At the rMS-RPBEl level, substitutional niobium on the tantalum site (site 4 of 4) in a sheet of WTa$_{4}$Se$_{10}$ (1 in every 8 substituted) shows a D(E) averaged from about 0.4 eV below to about 0.4 eV above E$_{F}$ of 0.453 states/eV per atom.